DFT results

## ScNbCo2 in P4/mmm
MGGAC results
near-Fermi-level density of states (DOS, window half-width ≈ 0.2 eV): 0.553 states/eV per atom
mean Fermi speed: 3.204 10⁵ m/s
degree of spin polarisation around E<sub>F</sub>: 68.36 %
maximum site-projected spin moment: 1.420 μB